We ran PBEsol on HSE06 geometries on an O vacancy (charge 0; 0.1 Å into the amorphous Al2O3 from the interface; nearest its centre are Al at 1.7 Å, Zr at 2.1 Å and Zr at 2.2 Å) in a stack of a-ZrO2 on a-Al2O3 (remark: atoms' shifts narrowly missed their lab check; one small model of the interface) and found that its initial-state Al 2p binding energy shift due to the defect, for a single atom 3.4 Å from the defect centre is -0.06 eV, its initial-state O 1s binding energy shift due to the defect, for a single atom 3.5 Å from the defect centre is 0.00 eV and its initial-state Zr 3d binding energy shift due to the defect, for a single atom 3.5 Å from the defect centre is -0.22 eV. We ran PBEsol on HSE06 geometries on an O vacancy (charge +2; 3.6 Å into the amorphous Al2O3 from the interface at the Ga face (0001) of Al0.25Ga0.75N; nearest its centre are Al at 2.1 Å, O at 2.2 Å and Al at 2.2 Å) in a stack of Al2O3/Al0.25Ga0.75N(0001) interface (remark: atoms' shifts narrowly missed their lab check; one small model of the interface; the glass has partly ordered; includes a wider rearrangement of the stack) and found that its initial-state Al 2p binding energy shift due to the defect, for a single atom 2.1 Å from the defect centre is 0.53 eV, its initial-state O 1s binding energy shift due to the defect, for a single atom 2.2 Å from the defect centre is 1.17 eV, its initial-state Al 2p binding energy shift due to the defect, for a single atom 2.2 Å from the defect centre is 1.24 eV, its initial-state O 1s binding energy shift due to the defect, for a single atom 2.3 Å from the defect centre is 0.73 eV, its initial-state O 1s binding energy shift due to the defect, for a single atom 2.4 Å from the defect centre is 1.23 eV and its initial-state O 1s binding energy shift due to the defect, for a single atom 2.5 Å from the defect centre is 0.59 eV. We ran PBEsol on HSE06 geometries on an O vacancy with added 2 F (charge 0; 2.4 Å into the amorphous Al2O3 from the interface; nearest its centre are F at 1.8 Å, O at 1.8 Å and Al at 1.8 Å) in a stack of amorphous Al2O3 on amorphous InGaZnO4 (remark: atoms' shifts narrowly missed their lab check; one small model of the interface) and found that its initial-state Al 2p binding energy shift due to the defect, for a single atom 5.9 Å from the defect centre is -0.04 eV.